First-principles data

Compound, Space group, System, Method, Remark, Result, measured
PbMn2Cl6, P-31m, "(10-11) surface, 12.4 Å film", DFT-LDA, -, ionization energy 6.23 eV, -
orthorhombic MgSiN2, Pna21, "Se substituting for N (site 2 of 2), 6.25% Se", r2SCAN meta-GGA, -, net spin moment of the cell 1 μB; largest spin moment on one atom 0.084 μB, -
monoclinic PbS4Tl2Zr, #15, "neutral Li interstitial, supercell of 32 atoms", DFT-LDA, -, calculated widest gap near the Fermi level 0.745 eV; calculated gap between filled and empty levels 0.000 eV, -
tetragonal FS2SnSr (100), #129, d_slab = 7.8 Å, HSE06 hybrid DFT, -, ionization energy 5.67 eV, -
monoclinic CN5Nb4Ta2 (100), #12, d_slab = 5.6 Å, HSE06 hybrid DFT, -, density of states within about 0.2 eV of the Fermi level 0.311 states/eV per atom, -
4H-ZnS, P63mc, "Sn substituting for Zn (site 2 of 2), 1 in 16", HISS, -, calculated widest gap near the Fermi level 1.994 eV; calculated gap between filled and empty levels 1.994 eV, "undoped ZnS (4H, P63mc): band gap = 3.85 eV"
Li2B2S5, Cmcm, "Ge substituting for B, 1 in 8", LAK, doubtful: it includes the strain energy of another functional's geometry, substitution energy 1.88 eV, -
orthorhombic Rh2Ta (100), #65, d_slab = 5.8 Å, DFT-LDA, doubtful: it includes the strain energy of another functional's geometry, surface energy 3.29 J/m2, -
tetragonal Ru4Sn6Y, #121, "Sn-site Si (site 1 of 2), on 1 of 18 sublattice sites", DFT-LDA, -, density of states within about 0.4 eV of the Fermi level 0.555 states/eV per atom, -
monoclinic CoS3Sb, #12, -, DFT-LDA, doubtful: the gap is so narrow that the bands may be crossed or inverted, calculated smallest direct gap 0.199 eV, -
cubic Rh3Ti, #221, "Rh-site Au, on 1 of 24 sublattice sites", mBEEF, doubtful: it includes the strain energy of another functional's geometry, substitution energy 0.08 eV, -
tetragonal In5NiRh4, #123, "In-site Al (site 1 of 3), on 1 of 20 sublattice sites", SOGGA11, -, density of states within about 0.4 eV of the Fermi level 0.459 states/eV per atom, -